Crystal; Symmetry; Functional; Result
Rb2CrBrCl3; Aea2; HSE06; calculated E_g (direct) 2.92 eV
Ra₂CeIrO₆; Fm3̄m; r2SCAN; "O 2p orbital occupancy per atom 4.9; occupied O 2p band centre relative to E_F -3.53 eV"
YAu₂In; P6₃/mmc; r2SCAN; "CIE 1976 lightness 74; a* (CIELAB colour) -2; CIELAB b* 2; chroma in the CIE L*a*b* colour space 2"
LiVO₂F₂; P2₁/m; HSE06; "calculated E_g (direct) 3.99 eV; calculated band gap including spin-orbit coupling 3.53 eV"